Calculated properties

Mg2BaGe2 (I4/mmm) was studied in DFT (r2SCAN), where its density equals 4.46 g/cm³, its energy above competing phases equals -13 meV/atom, its cohesive energy equals 3.20 eV/atom and its states at Fermi level equals 0.17 per eV per atom.
HgGdRbS3 (Cmcm) was studied in r²SCAN+rVV10, where its density equals 5.54 g/cm³, its energy above competing phases equals 24 meV/atom and its cohesive energy equals 3.98 eV/atom.
Sm2OSe2 (P21/c) was studied in r²SCAN+rVV10, where its density equals 7.11 g/cm³ and its energy above competing phases equals 10 meV/atom.
Within r²SCAN+rVV10, Cu2CaP2 (I4/mmm) is found to have a density of 4.96 g/cm³, an energy above competing phases of 17 meV/atom, a cohesive energy of 4.18 eV/atom and a states at Fermi level of 0.24 per eV per atom.
Within DFT (r2SCAN), Nb3GaO9 (C2/c) is found to have a density of 3.95 g/cm³, an energy above competing phases of 155 meV/atom and a cohesive energy of 6.25 eV/atom.
Within r²SCANh, LiCu15P16N32 (I-4) is found to have a density of 5.19 g/cm³ and an energy above competing phases of 0 meV/atom.
Within DFT (r2SCAN), InCuTi (P6_3/mmc) is found to have a density of 7.51 g/cm³, an energy above competing phases of 58 meV/atom, a cohesive energy of 3.81 eV/atom and a states at Fermi level of 0.71 per eV per atom.
Within r²SCAN+rVV10, AlSb (aluminum antimonide) is found to have a density of 4.23 g/cm³, an energy above competing phases of -234 meV/atom and a cohesive energy of 3.50 eV/atom. When it is measured, the density is 4.26 g/cm³ (300 K) and the cohesive energy is 652 kJ/mol (heats of formation).
Within DFT (r2SCAN), Al4V5 (I4/mmm) is found to have a density of 4.71 g/cm³, a cohesive energy of 4.40 eV/atom and a states at Fermi level of 0.49 per eV per atom.
Mo2VIn18O36 (P1) was studied in DFT (r2SCAN), where its density equals 6.85 g/cm³, its energy above competing phases equals 59 meV/atom and its cohesive energy equals 4.69 eV/atom.
Zn5MnZr6 (Immm) was studied in DFT (r2SCAN), where its density equals 7.15 g/cm³, its energy above competing phases equals 39 meV/atom, its cohesive energy equals 3.98 eV/atom and its states at Fermi level equals 0.49 per eV per atom.
Within B3LYP, Zn24PbCa7O32 (P1) is found to have a density of 4.89 g/cm³ and an energy above competing phases of 91 meV/atom.
Within DFT (r2SCAN), ZnMg2S3 (Cc) is found to have a density of 2.69 g/cm³, an energy above competing phases of 31 meV/atom and a cohesive energy of 3.71 eV/atom.
Within DFT (PBEsol), GaNb4C2 (P6_3/mmc) is found to have a density of 7.88 g/cm³, an energy above competing phases of 11 meV/atom and a states at Fermi level of 0.34 per eV per atom.
orthorhombic barium disilicide (Pnma) was studied in r²SCAN+rVV10, where its density equals 3.70 g/cm³, its energy above competing phases equals -20 meV/atom and its cohesive energy equals 4.42 eV/atom. In experiments on it, the density is 3.54 g/cm³ (orthorhombic BaSi2 type).
Within DFT (r2SCAN), InLa3Te2 (Immm) is found to have a density of 6.24 g/cm³, an energy above competing phases of 22 meV/atom, a cohesive energy of 4.56 eV/atom and a states at Fermi level of 0.30 per eV per atom.
Within DFT (r2SCAN), Pt3La2Si (R-3m) is found to have a density of 12.66 g/cm³, an energy above competing phases of 155 meV/atom, a cohesive energy of 6.02 eV/atom and a states at Fermi level of 0.53 per eV per atom.
rock-salt TiC (Fm-3m) was studied in DFT (r2SCAN), where its density equals 4.91 g/cm³, its cohesive energy equals 7.12 eV/atom and its states at Fermi level equals 0.123 per eV per atom. In the lab, it shows a density of 4.91 g/cm³ (293 K) and a cohesive energy of 7.07 eV per atom (sum of elemental cohesive energies and formation heat).
K2P (R-3m) was studied in DFT (r2SCAN), where its density equals 1.94 g/cm³ and its energy above competing phases equals 35 meV/atom.
Within DFT (r2SCAN), MnSc32Sb31 (Im-3m) is found to have a density of 5.78 g/cm³, an energy above competing phases of 418 meV/atom, a cohesive energy of 3.97 eV/atom and a states at Fermi level of 1.00 per eV per atom.
Within DFT (r2SCAN), ZnSiAsP (Cc) is found to have a density of 4.11 g/cm³, an energy above competing phases of 4 meV/atom and a cohesive energy of 3.44 eV/atom.
Within DFT (r2SCAN), ordered TiGe0.5Si1.5 (C222_1) is found to have a density of 4.84 g/cm³, an energy above competing phases of 65 meV/atom, a cohesive energy of 5.02 eV/atom and a states at Fermi level of 0.36 per eV per atom.
Sb2S (Pmmn) was studied in optB86b-vdW, where its density equals 4.84 g/cm³, its energy above competing phases equals 156 meV/atom and its states at Fermi level equals 0.05 per eV per atom.
ThSi2-type YSi2 (I41/amd) was studied in DFT (r2SCAN), where its density equals 4.18 g/cm³, its energy above competing phases equals 78 meV/atom, its cohesive energy equals 5.05 eV/atom and its states at Fermi level equals 0.42 per eV per atom. As measured, it has a density of 4.39 g/cm³ (tetragonal, theoretical density).
Within r²SCAN+rVV10, Sn3CaS4 (Pm) is found to have a density of 4.53 g/cm³, an energy above competing phases of 56 meV/atom and a cohesive energy of 4.07 eV/atom.
2H-AuAlO2 (P63/mmc) was studied in DFT (r2SCAN), where its density equals 9.55 g/cm³, its energy above competing phases equals 15 meV/atom and its cohesive energy equals 5.26 eV/atom.
TiBi2O5 (Cmc2_1) was studied in r²SCAN+D4, where its density equals 7.29 g/cm³ and its energy above competing phases equals 19 meV/atom.
Nd2NCl2 (P-3m1) was studied in r²SCAN+rVV10, where its density equals 5.44 g/cm³, its energy above competing phases equals 43 meV/atom and its states at Fermi level equals 0.26 per eV per atom.
Within r²SCAN+rVV10, Cr2MnTe4 (C2/m) is found to have a density of 6.26 g/cm³, an energy above competing phases of 12 meV/atom, a cohesive energy of 3.46 eV/atom and a states at Fermi level of 0.17 per eV per atom.
C14 Laves phase TiFe2 (P63/mmc) was studied in DFT (r2SCAN), where its density equals 6.64 g/cm³, its energy above competing phases equals 7 meV/atom, its cohesive energy equals 4.88 eV/atom and its states at Fermi level equals 0.51 per eV per atom.
Zr8BiPb7O24 (P1) was studied in B3LYP, where its density equals 7.63 g/cm³ and its energy above competing phases equals 95 meV/atom.
Within DFT (r2SCAN), K3BP2 (C2/c) is found to have a density of 1.82 g/cm³, an energy above competing phases of -103 meV/atom and a cohesive energy of 3.14 eV/atom. In experiments on K3BP2 (monoclinic), the density is 1.802 g/cm³ (single crystal, X-ray density).